| Compound | Functional | Remark | Shortest bond from adsorbate W to surface Si [Å] | Shortest bond from adsorbate W to surface W [Å] | W-F bond length within the adsorbate [Å] |
|---|---|---|---|---|---|
| WF2 adsorbate on the silicon-terminated (112) face of tetragonal-phase WSi2 | rev-vdW-DF2 | some starts fell apart, so it may be short-lived | 2.50 | 3.29 | 1.93 |